Relaxed structures from a DFT study of SiHI2 adsorbed on Si-terminated Mo3Si(110) precovered with 5.9 I per nm²

They can include metastable forms and reference structures, such as a clean host or a free molecule. Learned potentials proposed many of the starting structures, and made any amorphous part.

A slab (HI10Mo48Si25), relaxed in rev-vdW-DF2 with the first 32 atoms held:
84
Lattice="11.9807 0 0 -3.9936 11.2955 0 0 0 25" pbc="T T F"
Si 5.99 0 6
Si 9.984 1.412 6
Si 1.997 2.824 6
Si 5.99 4.236 6
Si -1.997 5.648 6
Si 1.997 7.06 6
Si 5.99 8.472 6
Si -1.997 9.884 6
Mo 0.499 0.706 6.865
Mo 3.494 0.706 6.865
Mo -0.499 3.53 6.865
Mo 8.486 3.53 6.865
Mo 4.493 6.354 6.865
Mo 7.488 6.354 6.865
Mo 0.499 9.178 6.865
Mo 3.494 9.178 6.865
Mo 7.987 0.706 7.729
Mo 5.99 2.118 7.729
Mo 3.994 3.53 7.729
Mo 1.997 4.942 7.729
Mo 0 6.354 7.729
Mo -1.997 7.766 7.729
Mo 7.987 9.178 7.729
Mo 5.99 10.589 7.729
Mo 1.498 2.118 8.594
Mo 10.483 2.118 8.594
Mo 6.489 4.942 8.594
Mo 9.485 4.942 8.594
Mo 2.496 7.766 8.594
Mo 5.491 7.766 8.594
Mo -1.498 10.589 8.594
Mo 1.498 10.589 8.594
Si 3.987 1.407 9.449
Si 7.964 2.813 9.448
Si -0.002 4.246 9.425
Si 3.997 5.653 9.424
Si 0.01 8.482 9.443
Si 3.997 9.882 9.424
Si -3.989 11.29 9.426
Si 8 7.08 9.455
Mo 9.403 0.636 10.308
Mo 5.424 3.46 10.324
Mo 2.551 3.622 10.299
Mo 1.45 6.258 10.329
Mo -1.452 6.448 10.314
Mo 6.572 9.242 10.326
Mo 6.519 0.774 10.351
Mo -2.536 9.105 10.366
Mo 2.005 0.693 11.137
Mo -0.002 2.117 11.091
Mo 9.977 3.524 11.095
Mo 7.994 4.953 11.115
Mo 5.995 6.357 11.142
Mo 3.994 7.764 11.098
Mo 2.003 9.202 11.126
Mo 0.008 10.592 11.184
Mo 4.388 1.988 12.126
Mo 7.581 2.257 12.132
Mo 0.386 4.726 12.094
Mo -0.397 7.927 12.078
Mo 4.348 10.445 12.059
Mo 7.632 10.753 12.061
Mo 3.596 5.092 12.19
Mo 8.394 7.601 12.271
Si 2.016 2.876 12.63
Si 9.892 1.395 12.677
Si 5.946 4.244 12.702
Si -2.002 5.676 12.672
Si 2.041 7.013 12.677
Si 6.051 8.477 12.679
Si 6.043 0.071 12.879
Si -2.018 9.841 12.867
I 11.294 0.609 14.709
I -0.875 4.532 14.725
Si 3.228 4.9 14.652
I 0.714 7.842 14.718
I 4.678 9.273 14.666
I 7.306 3.397 14.779
I 3.562 2.293 14.992
I 8.146 7.248 14.992
H 1.907 4.947 15.346
I -1.727 10.241 15.461
I 2.057 11.198 15.562
I 4.611 5.852 16.522

A slab (HI10Mo48Si25), relaxed in rev-vdW-DF2 with the first 32 atoms held:
84
Lattice="11.9807 0 0 -3.9936 11.2955 0 0 0 25" pbc="T T F"
Si 5.99 0 6
Si 9.984 1.412 6
Si 1.997 2.824 6
Si 5.99 4.236 6
Si -1.997 5.648 6
Si 1.997 7.06 6
Si 5.99 8.472 6
Si -1.997 9.884 6
Mo 0.499 0.706 6.865
Mo 3.494 0.706 6.865
Mo -0.499 3.53 6.865
Mo 8.486 3.53 6.865
Mo 4.493 6.354 6.865
Mo 7.488 6.354 6.865
Mo 0.499 9.178 6.865
Mo 3.494 9.178 6.865
Mo 7.987 0.706 7.729
Mo 5.99 2.118 7.729
Mo 3.994 3.53 7.729
Mo 1.997 4.942 7.729
Mo 0 6.354 7.729
Mo -1.997 7.766 7.729
Mo 7.987 9.178 7.729
Mo 5.99 10.589 7.729
Mo 1.498 2.118 8.594
Mo 10.483 2.118 8.594
Mo 6.489 4.942 8.594
Mo 9.485 4.942 8.594
Mo 2.496 7.766 8.594
Mo 5.491 7.766 8.594
Mo -1.498 10.589 8.594
Mo 1.498 10.589 8.594
Si 3.98 1.409 9.449
Si 7.978 2.824 9.435
Si 0.005 4.234 9.424
Si 3.987 5.647 9.436
Si 0.004 8.468 9.437
Si 3.999 9.887 9.423
Si 7.979 11.293 9.432
Si 7.996 7.086 9.465
Mo 9.42 0.625 10.315
Mo 6.535 0.794 10.316
Mo 5.418 3.456 10.32
Mo 2.56 3.629 10.341
Mo 1.451 6.252 10.321
Mo -1.461 6.438 10.309
Mo 6.546 9.258 10.336
Mo -2.531 9.121 10.38
Mo 1.987 0.677 11.13
Mo 0.002 2.116 11.104
Mo 9.98 3.538 11.11
Mo 7.992 4.949 11.117
Mo 5.987 6.338 11.122
Mo 3.992 7.761 11.127
Mo 1.998 9.195 11.082
Mo -0.013 10.578 11.155
Mo 4.408 1.943 12.099
Mo 7.6 2.273 12.103
Mo 0.365 4.74 12.1
Mo -0.437 7.91 12.073
Mo 4.365 10.414 12.111
Mo 7.645 10.749 12.099
Mo 3.643 5.15 12.245
Mo 8.434 7.647 12.166
Si 2.003 7.046 12.636
Si 6.009 0.044 12.697
Si 9.919 1.41 12.661
Si 1.985 2.882 12.67
Si 5.969 4.214 12.69
Si -1.989 5.719 12.717
Si 5.955 8.524 12.677
Si -1.993 9.818 12.957
I 3.163 1.898 14.736
I 0.777 7.935 14.683
I 11.141 0.562 14.773
I 7.209 3.255 14.828
I -0.704 4.555 14.774
I 7.118 7.699 14.795
I 3.541 10.502 14.826
I 3.779 5.53 14.994
Si -1.698 9.967 15.584
H -2.796 10.8 16.174
I -2.103 7.84 16.963
I 0.204 10.839 17.077

A slab (HI10Mo48Si25), relaxed in rev-vdW-DF2 with the first 32 atoms held:
84
Lattice="11.9807 0 0 -3.9936 11.2955 0 0 0 25" pbc="T T F"
Si 5.99 0 6
Si 9.984 1.412 6
Si 1.997 2.824 6
Si 5.99 4.236 6
Si -1.997 5.648 6
Si 1.997 7.06 6
Si 5.99 8.472 6
Si -1.997 9.884 6
Mo 0.499 0.706 6.865
Mo 3.494 0.706 6.865
Mo -0.499 3.53 6.865
Mo 8.486 3.53 6.865
Mo 4.493 6.354 6.865
Mo 7.488 6.354 6.865
Mo 0.499 9.178 6.865
Mo 3.494 9.178 6.865
Mo 7.987 0.706 7.729
Mo 5.99 2.118 7.729
Mo 3.994 3.53 7.729
Mo 1.997 4.942 7.729
Mo 0 6.354 7.729
Mo -1.997 7.766 7.729
Mo 7.987 9.178 7.729
Mo 5.99 10.589 7.729
Mo 1.498 2.118 8.594
Mo 10.483 2.118 8.594
Mo 6.489 4.942 8.594
Mo 9.485 4.942 8.594
Mo 2.496 7.766 8.594
Mo 5.491 7.766 8.594
Mo -1.498 10.589 8.594
Mo 1.498 10.589 8.594
Si 3.995 1.42 9.434
Si 7.981 2.84 9.44
Si 0.008 4.235 9.435
Si 3.999 5.642 9.438
Si 7.982 7.063 9.426
Si -0.012 8.458 9.445
Si 3.987 9.882 9.441
Si 7.981 11.291 9.427
Mo 9.418 0.634 10.31
Mo 6.541 0.798 10.324
Mo 2.576 3.611 10.333
Mo 1.443 6.285 10.312
Mo -1.449 6.414 10.342
Mo -2.557 9.103 10.313
Mo 6.536 9.266 10.325
Mo 5.418 3.438 10.355
Mo 1.999 0.71 11.123
Mo -0.01 2.118 11.081
Mo 9.99 3.55 11.149
Mo 8.002 4.959 11.133
Mo 5.987 6.354 11.123
Mo 1.992 9.16 11.119
Mo 0.006 10.589 11.107
Mo 3.98 7.752 11.158
Mo 7.647 2.285 12.1
Mo 0.38 4.829 12.081
Mo 8.385 7.588 12.074
Mo -0.414 7.889 12.119
Mo 4.397 10.435 12.102
Mo 7.617 10.777 12.117
Mo 4.325 1.881 12.223
Mo 3.616 5.134 12.204
Si 9.961 1.388 12.686
Si 2.013 2.831 12.66
Si 5.942 4.23 12.698
Si 1.901 6.993 12.748
Si 5.998 8.549 12.69
Si -2.063 9.878 12.67
Si 2.003 11.292 12.671
Si -1.942 5.72 12.875
I 7.232 3.162 14.72
I 0.804 3.752 14.713
Si 3.851 5.827 14.679
H 4.776 6.999 14.717
I 7.409 7.69 14.75
I 11.24 0.303 14.842
I -0.779 9.026 14.757
I 3.407 10.567 14.8
I 3.96 1.446 14.93
I 9.944 5.464 15.559
I 1.944 7.155 15.814
I 4.587 4.72 16.839

A slab (HI10Mo48Si25), relaxed in rev-vdW-DF2 with the first 32 atoms held:
84
Lattice="11.9807 0 0 -3.9936 11.2955 0 0 0 25" pbc="T T F"
Si 5.99 0 6
Si 9.984 1.412 6
Si 1.997 2.824 6
Si 5.99 4.236 6
Si -1.997 5.648 6
Si 1.997 7.06 6
Si 5.99 8.472 6
Si -1.997 9.884 6
Mo 0.499 0.706 6.865
Mo 3.494 0.706 6.865
Mo -0.499 3.53 6.865
Mo 8.486 3.53 6.865
Mo 4.493 6.354 6.865
Mo 7.488 6.354 6.865
Mo 0.499 9.178 6.865
Mo 3.494 9.178 6.865
Mo 7.987 0.706 7.729
Mo 5.99 2.118 7.729
Mo 3.994 3.53 7.729
Mo 1.997 4.942 7.729
Mo 0 6.354 7.729
Mo -1.997 7.766 7.729
Mo 7.987 9.178 7.729
Mo 5.99 10.589 7.729
Mo 1.498 2.118 8.594
Mo 10.483 2.118 8.594
Mo 6.489 4.942 8.594
Mo 9.485 4.942 8.594
Mo 2.496 7.766 8.594
Mo 5.491 7.766 8.594
Mo -1.498 10.589 8.594
Mo 1.498 10.589 8.594
Si 3.982 1.418 9.428
Si 7.979 2.807 9.449
Si 0.002 4.231 9.44
Si 3.986 5.652 9.436
Si 7.99 7.061 9.434
Si 0.013 8.468 9.442
Si 3.999 9.878 9.432
Si 7.98 11.293 9.433
Mo 9.431 0.636 10.308
Mo 6.542 0.765 10.341
Mo 5.431 3.454 10.313
Mo 2.55 3.647 10.35
Mo -1.429 6.437 10.327
Mo -2.55 9.105 10.305
Mo 6.552 9.243 10.317
Mo 1.432 6.245 10.355
Mo 1.99 0.694 11.103
Mo -0.003 2.116 11.147
Mo 9.978 3.521 11.146
Mo 7.992 4.942 11.077
Mo 5.99 6.35 11.137
Mo 3.986 7.759 11.115
Mo 2 9.199 11.121
Mo 0.005 10.593 11.142
Mo 4.417 1.926 12.051
Mo 7.6 2.218 12.13
Mo 8.375 7.646 12.124
Mo -0.409 7.969 12.103
Mo 4.375 10.441 12.088
Mo 0.321 4.71 12.235
Mo 3.664 5.181 12.24
Mo 7.596 10.769 12.152
Si 9.897 1.304 12.725
Si 2.02 2.861 12.674
Si 5.991 4.217 12.671
Si 9.966 5.658 12.677
Si 1.987 7.053 12.677
Si 6.079 8.497 12.693
Si -2.077 9.822 12.698
Si 6.052 0.053 12.867
Si 11.89 0.17 14.587
H 0.724 1.42 14.629
I 3.388 1.907 14.666
I 0.592 7.896 14.733
I 4.715 9.267 14.723
I 7.233 3.284 14.764
I 8.784 6.696 14.794
I 0.134 4.309 14.955
I 3.886 5.544 14.974
I 1.913 11.15 15.575
I 10.04 1.188 16.057
I -2.731 10.126 16.278

A slab (HI10Mo48Si25), relaxed in rev-vdW-DF2 with the first 32 atoms held:
84
Lattice="11.9807 0 0 -3.9936 11.2955 0 0 0 25" pbc="T T F"
Si 5.99 0 6
Si 9.984 1.412 6
Si 1.997 2.824 6
Si 5.99 4.236 6
Si -1.997 5.648 6
Si 1.997 7.06 6
Si 5.99 8.472 6
Si -1.997 9.884 6
Mo 0.499 0.706 6.865
Mo 3.494 0.706 6.865
Mo -0.499 3.53 6.865
Mo 8.486 3.53 6.865
Mo 4.493 6.354 6.865
Mo 7.488 6.354 6.865
Mo 0.499 9.178 6.865
Mo 3.494 9.178 6.865
Mo 7.987 0.706 7.729
Mo 5.99 2.118 7.729
Mo 3.994 3.53 7.729
Mo 1.997 4.942 7.729
Mo 0 6.354 7.729
Mo -1.997 7.766 7.729
Mo 7.987 9.178 7.729
Mo 5.99 10.589 7.729
Mo 1.498 2.118 8.594
Mo 10.483 2.118 8.594
Mo 6.489 4.942 8.594
Mo 9.485 4.942 8.594
Mo 2.496 7.766 8.594
Mo 5.491 7.766 8.594
Mo -1.498 10.589 8.594
Mo 1.498 10.589 8.594
Si -0.001 0.012 9.446
Si 4.003 1.407 9.434
Si 7.991 2.823 9.437
Si -0.007 4.236 9.428
Si 7.983 7.056 9.427
Si 0 8.471 9.436
Si 3.988 9.887 9.447
Si 3.981 5.628 9.453
Mo 9.406 0.632 10.334
Mo 6.566 0.769 10.31
Mo 5.452 3.439 10.312
Mo 2.548 3.592 10.347
Mo 1.438 6.283 10.317
Mo -1.436 6.468 10.334
Mo -2.551 9.091 10.32
Mo 6.52 9.283 10.312
Mo 2.003 0.737 11.122
Mo 9.979 3.518 11.089
Mo 7.978 4.925 11.121
Mo 5.981 6.332 11.107
Mo 4.003 7.765 11.112
Mo -0.014 10.58 11.11
Mo 0.01 2.125 11.156
Mo 1.995 9.169 11.152
Mo 4.364 1.976 12.095
Mo 0.4 4.773 12.063
Mo 3.608 5.042 12.138
Mo 8.368 7.574 12.073
Mo 7.564 10.765 12.094
Mo -0.352 7.995 12.243
Mo 7.613 2.262 12.32
Mo 4.366 10.398 12.253
Si -2.013 5.713 12.647
Si 6.023 0.023 12.675
Si 9.949 1.334 12.694
Si 5.922 4.147 12.697
Si 1.967 7.024 12.687
Si 5.997 8.491 12.672
Si -2.012 9.873 12.67
Si 2.045 2.897 12.877
H 7.27 1.711 13.999
Si 8.27 2.965 14.599
I 4.639 0.796 14.718
I -0.804 4.715 14.692
I 7.226 7.387 14.715
I -3.369 10.736 14.724
I 3.266 6.182 14.779
I -0.196 8.328 14.989
I 4.085 9.934 14.96
I 1.902 2.744 15.575
I 6.573 3.97 16.203
I 9.681 1.68 16.269

A slab (HI10Mo48Si25), relaxed in rev-vdW-DF2 with the first 32 atoms held:
84
Lattice="11.9807 0 0 -3.9936 11.2955 0 0 0 25" pbc="T T F"
Si 5.99 0 6
Si 9.984 1.412 6
Si 1.997 2.824 6
Si 5.99 4.236 6
Si -1.997 5.648 6
Si 1.997 7.06 6
Si 5.99 8.472 6
Si -1.997 9.884 6
Mo 0.499 0.706 6.865
Mo 3.494 0.706 6.865
Mo -0.499 3.53 6.865
Mo 8.486 3.53 6.865
Mo 4.493 6.354 6.865
Mo 7.488 6.354 6.865
Mo 0.499 9.178 6.865
Mo 3.494 9.178 6.865
Mo 7.987 0.706 7.729
Mo 5.99 2.118 7.729
Mo 3.994 3.53 7.729
Mo 1.997 4.942 7.729
Mo 0 6.354 7.729
Mo -1.997 7.766 7.729
Mo 7.987 9.178 7.729
Mo 5.99 10.589 7.729
Mo 1.498 2.118 8.594
Mo 10.483 2.118 8.594
Mo 6.489 4.942 8.594
Mo 9.485 4.942 8.594
Mo 2.496 7.766 8.594
Mo 5.491 7.766 8.594
Mo -1.498 10.589 8.594
Mo 1.498 10.589 8.594
Si 7.981 2.822 9.426
Si 0.015 4.25 9.444
Si 4 5.645 9.422
Si 7.978 7.07 9.441
Si -0.006 8.477 9.423
Si 3.993 9.878 9.437
Si -3.985 11.283 9.436
Si 3.992 1.416 9.451
Mo 9.432 0.615 10.304
Mo 6.518 0.815 10.329
Mo 5.431 3.451 10.331
Mo 2.561 3.595 10.315
Mo 1.455 6.285 10.335
Mo -1.45 6.443 10.307
Mo -2.576 9.092 10.351
Mo 6.575 9.263 10.354
Mo 2.02 0.71 11.145
Mo -0.009 2.116 11.111
Mo 9.983 3.529 11.076
Mo 7.994 4.952 11.137
Mo 3.976 7.751 11.125
Mo 1.998 9.157 11.139
Mo 0.014 10.595 11.094
Mo 5.975 6.351 11.152
Mo 7.606 2.307 12.107
Mo 0.428 4.802 12.109
Mo 3.577 5.065 12.15
Mo -0.347 7.907 12.068
Mo 4.375 10.435 12.084
Mo 8.319 7.559 12.235
Mo 7.676 10.832 12.221
Mo 4.382 2.104 12.363
Si 9.976 1.395 12.657
Si 1.962 2.859 12.668
Si 6.009 4.204 12.695
Si -1.983 5.684 12.664
Si 5.987 8.486 12.684
Si -1.984 9.864 12.684
Si 2.065 11.284 12.653
Si 1.975 7.015 12.846
H 3.357 5.096 13.976
Si 3.951 3.607 14.317
I -0.692 8.787 14.704
I 4.794 9.637 14.748
I 8.59 2.194 14.779
I -0.708 4.822 14.757
I 4.996 0.65 14.901
I -3.892 11.271 14.941
I 8.049 7.336 14.977
I 2.297 7.158 15.468
I 5.838 4.574 15.752
I 2.272 3.103 16.137

A slab (I8Mo48Si24), relaxed in rev-vdW-DF2 with the first 32 atoms held:
80
Lattice="11.9807 0 0 -3.9936 11.2955 0 0 0 25" pbc="T T F"
Si 5.99 0 6
Si 9.984 1.412 6
Si 1.997 2.824 6
Si 5.99 4.236 6
Si -1.997 5.648 6
Si 1.997 7.06 6
Si 5.99 8.472 6
Si -1.997 9.884 6
Mo 0.499 0.706 6.865
Mo 3.494 0.706 6.865
Mo -0.499 3.53 6.865
Mo 8.486 3.53 6.865
Mo 4.493 6.354 6.865
Mo 7.488 6.354 6.865
Mo 0.499 9.178 6.865
Mo 3.494 9.178 6.865
Mo 7.987 0.706 7.729
Mo 5.99 2.118 7.729
Mo 3.994 3.53 7.729
Mo 1.997 4.942 7.729
Mo 0 6.354 7.729
Mo -1.997 7.766 7.729
Mo 7.987 9.178 7.729
Mo 5.99 10.589 7.729
Mo 1.498 2.118 8.594
Mo 10.483 2.118 8.594
Mo 6.489 4.942 8.594
Mo 9.485 4.942 8.594
Mo 2.496 7.766 8.594
Mo 5.491 7.766 8.594
Mo -1.498 10.589 8.594
Mo 1.498 10.589 8.594
Si 3.993 1.417 9.438
Si 7.987 2.821 9.436
Si 0.001 4.238 9.435
Si 3.994 5.643 9.439
Si 7.978 7.066 9.445
Si -0.011 8.481 9.439
Si 4.005 9.875 9.439
Si -3.984 11.289 9.445
Mo 9.438 0.611 10.318
Mo 6.548 0.795 10.311
Mo 5.427 3.459 10.314
Mo 2.56 3.601 10.314
Mo 1.438 6.266 10.31
Mo -1.451 6.449 10.318
Mo -2.584 9.085 10.361
Mo 6.578 9.271 10.361
Mo 2.002 0.71 11.142
Mo -0.001 2.119 11.136
Mo 9.984 3.53 11.093
Mo 7.989 4.941 11.136
Mo 5.985 6.35 11.143
Mo 3.979 7.751 11.104
Mo 1.997 9.178 11.131
Mo 0.014 10.605 11.104
Mo 7.581 2.295 12.109
Mo 0.405 4.766 12.109
Mo -0.34 7.902 12.108
Mo 4.333 10.453 12.109
Mo 4.363 1.971 12.166
Mo 3.623 5.089 12.166
Mo 8.305 7.52 12.258
Mo 7.669 10.835 12.258
Si 6.019 0.062 12.689
Si 9.955 1.394 12.681
Si 2.056 2.91 12.681
Si 5.931 4.149 12.68
Si -1.968 5.666 12.682
Si 1.967 6.997 12.688
Si 5.978 8.493 12.684
Si -1.985 9.863 12.685
I 8.569 2.213 14.811
I -0.581 4.847 14.812
I -0.663 8.89 14.763
I 4.655 9.465 14.763
I 4.705 1.214 14.9
I 3.282 5.845 14.9
I 7.953 7.12 14.985
I -3.963 11.238 14.985
